Crystal & Space group & Case & Theory & Remark & Result \\
\hline
gaseous NHCl & - & name: chlorohydridonitrogen & G0W0@ωB97X-D3(BJ)//ωB97X-D3(BJ) & not checked against measurements & ionization energy of occupied level 13, counted from the highest, degenerate levels grouped 30.0 eV \\
anatase TiO2 & I41/amd & S on O's site next to a vacancy of O, in the lowest form on its migration path & r2SCAN & a rival form or path lies close; not checked against measurements & lowest eigenvalue of the elastic dipole tensor in charge state +2, with the Fermi level at the VBM (positive for lattice expansion) 10.1 eV; intermediate principal double-force moment of the defect (elastic dipole, positive = expansive), charge +2, Fermi level at the top of the valence band 15.4 eV; largest eigenvalue of the defect force-dipole tensor at charge +2, with the Fermi level at the valence band edge (positive when the defect expands the lattice) 18.0 eV \\